compound, space group, case, functional, remark, result
W3MoSe6Te2, Pm, -, SevenNet-l3i5+D3(BJ) (machine-learned potential), -, ΔHf -0.48 eV atom⁻¹
InAu₇O₄, "C2/m, No. 12", -, vdW-DF2, -, volume per atom 21.1 A^3/atom
Pd₃Rh₃SbBi₅, "Cm, No. 8", "ε_[010] = -1.2%, uniaxial", DFT-PBE, -, density of states N(E) averaged over approximately EF ± 0.4 eV 0.587 states/eV per atom; strain energy per atom 0.778 meV atom⁻¹; tension-positive uniaxial stress -0.753 GPa
ScLuTa₂O₈, "P2, No. 3", -, MACE-MPA-0 (machine-learned potential), without LO-TO splitting, highest-frequency Γ mode without LO–TO splitting 796 cm^-1
Na₃SbSeS₃, "R3m, No. 160", "ε_biax = -2.25% in the (0001) plane, all other strains zero", DFT (LDA), -, me* 0.72 m₀
MgGeTi2O6, R3, -, GLLB-SC, -, hole effective mass (harmonic mean over directions) 3.381 m₀
Sr2SiCO6, R32, "+3% biaxial strain in the (0001) plane, other dimensions held", DFT-PBE, -, average nearest-neighbour interatomic distance 1.668 Å; smallest first-neighbour distance of strontium 2.554 Å; first-shell Sr bond distance (max.) 2.684 Å
Al₈C₅, "R3̄m, No. 166", -, DFT-PBE, -, density of states N(E) averaged over approximately EF ± 0.4 eV 0.226 states/eV per atom